N2NbV in P-6, neutral vacancy on the Nb sublattice (site 1 of 3), 36-site supercell | vdW-DF | density of states within about 0.4 eV of the Fermi energy: 0.233 states/eV per atom
GaInN2 in P3m1, neutral vacancy on the In sublattice, 36-site supercell | r2SCAN meta-GGA | total spin magnetic moment of the cell: 3.001 μB | maximum spin magnetic moment on a single atom: 0.574 μB
Ba2Hf4O12PbSr in I4/mmm | r2SCAN meta-GGA | density ρ: 8.645 g/cm3 | mean nearest-neighbour distance: 2.233 Å | lattice parameter a: 5.853 Å | c-axis length: 16.55 Å | mean Sr–neighbor distance (12 nearest neighbors): 2.904 Å | mean Pb–neighbor distance (12 nearest neighbors): 2.917 Å
c-BN, (110)-oriented surface, t_film = 6.4 Å | GGA-PBE | surface formation energy: 2.81 J m-2
TaNbCo4 in F-43m | GGA-PBEsol | lattice parameter a: 6.636 Å
N2TiZr in R-3m, neutral vacancy on the Ti sublattice, 28-site supercell | DFT-LDA | density of states within about 0.4 eV of the Fermi energy: 0.279 states/eV per atom
MoS5TeW2 in Cm, 2D sheet, layer number N = 1 | PBE+D3(BJ) (remark: doubtful) | VBM depth below vacuum: 5.80 eV
Ca2Pb3Sn3 in P-4m2, Y-on-Ca substitution (next to 4 Pb and 8 Sn), with 12.5% yttrium | GGA-PBE (remark: doubtful) | density of states within about 0.4 eV of the Fermi energy: 0.458 states/eV per atom
Al2CoCu in P4/mmm, Si-on-Al substitution, 1 in every 16 substituted | r2SCAN meta-GGA (remark: doubtful: it includes the strain energy of another functional's geometry) | energy of substitution: -0.22 eV
InO3Sc in R32 | r2SCAN meta-GGA | compression modulus: 184 GPa
AlLaO3 in Imma | r2SCAN meta-GGA | lattice parameter a: 5.355 Å | lattice parameter b: 7.565 Å | c-axis length: 5.370 Å
GeNiPdSi in Pmn21, (100)-oriented surface, t_film = 3.4 Å | GGA-PBEsol | mean nearest-neighbour distance: 2.245 Å | z_max − z_min of the slab's atomic positions: 2.198 Å | separation of the closest pair of atoms: 2.168 Å